DFT results

The (110) surface of BaIrIn2 (Cmcm) (4.1 Å film) was studied in HSE06 (remark: doubtful), where its vacuum work function equals 3.30 eV.
Within HSE06, AgAlCo2(11-20) surface (P3m1, #156) (8.1 Å thick film) is found to have a vacuum work function of 4.26 eV.
CaRuSn(100) surface (P4/nmm, #129) (11.3 Å thick film) was studied in HSE06, where its vacuum work function equals 3.54 eV.
Within HSE06, AgAuPd(100) surface (C2, #5) (4.6 Å thick film) (remark: doubtful) is found to have a vacuum work function of 5.02 eV.
Within MS-B86bl, AlAuCa(100) surface (P4/nmm, #129) (6.4 Å thick film) is found to have a vacuum work function of 3.19 eV.
Al2MoTi(100) surface (Imm2, #44) (12.2 Å thick film) was studied in WC, where its vacuum work function equals 3.75 eV.
Fe2PdPt(110) surface (P4/mmm, #123) (9.5 Å thick film) was studied in HISS (remark: doubtful: the run may have ended in a false, metastable or unconverged electronic or spin state), where its vacuum work function equals 4.58 eV.
IrV11(001) surface (Immm, #71) (12.5 Å thick film) was studied in OFR2, where its vacuum work function equals 4.76 eV.
Within r2SCAN, Co4Fe(0001) surface (P-3m1, #164) (20.2 Å thick film) is found to have a vacuum work function of 4.95 eV.
A (100)-oriented film of BaNi2Si (~10 Å thick, outermost Ba replaced by La) was studied in PBEsol, where its vacuum work function equals 3.55 eV.
Within r2SCAN+rVV10, the (010) surface of Pt5NiGe3 (Amm2) (17.3 Å film) is found to have a vacuum work function of 5.11 eV.
La2Sn2Sr(100) surface (P4/mbm, #127) (4.5 Å thick film) was studied in AM05, where its vacuum work function equals 1.87 eV.
The (001) surface of Ti2Sn (I4/mmm) (9.0 Å film) was studied in PBEsol, where its vacuum work function equals 3.62 eV.
A 2D form of Fe2NiTe2 was studied in LDA, where its vacuum work function equals 4.28 eV.
Within HSE06, the (110) surface of LaYAgAl (P4mm) (7.6 Å film) is found to have a vacuum work function of 3.14 eV.
CrFeSi(110) surface (F-43m, #216) (5.6 Å thick film) was studied in LDA (remark: doubtful), where its vacuum work function equals 4.98 eV.
Pt7Rh3(100) surface (C2/m, #12) (6.9 Å thick film) was studied in r2SCAN+SOC, where its vacuum work function equals 4.71 eV.
Cr2Rh3(001) surface (I4/mmm, #139) (9.1 Å thick film) was studied in PBEsol, where its vacuum work function equals 4.68 eV.
AgCu6(11-20) surface (R-3, #148) (10.2 Å thick film) was studied in TM, where its vacuum work function equals 4.53 eV.
Within PBEsol, Au4LaMg2Zn(11-20) surface (R-3m, #166) (6.8 Å thick film) is found to have a vacuum work function of 3.95 eV.
Within r2SCAN, Hf6P2Pt(10-10) surface (P-62m, #189) (6.3 Å thick film) is found to have a vacuum work function of 4.00 eV.
Cu4Y(001) surface (I4/mmm, #139) (8.9 Å thick film) was studied in LDA, where its vacuum work function equals 3.77 eV.
Within HSE06, a (100)-oriented film of RuSi2Ti2 (about 9 Å thick, orientation given in the ordered crystal's axes, with tantalum in place of the outermost titanium) is found to have a vacuum work function of 4.42 eV.
In the lab, YB6 (Pm-3m) shows a work function of 2.2 eV. The (110) surface of YB6 (Pm-3m) (14.4 Å film) was studied in HISS, where its vacuum work function equals 5.37 eV.